Q: What does transition-state theory on rev-vdW-DF2//r²SCAN+rVV10 give for the reaction C6H5FN* + H* → FC6H4NH2 at a full inhibitor layer of FC6H4NH2 (bound by FC6H4NH2 + OH* → C6H5NF* + H2O; 3.3 per nm²) on a-HfO2 with a surface OH coverage of 6.7 per nm² (1.19 nm² cell) (remark: r2SCAN+rVV10 missed its lab check on layers' densities and losses; one patch of a glass that a learned potential made; with estimated vibrations)?
A: The log10(kf/s⁻¹) at 250 °C is 4.1.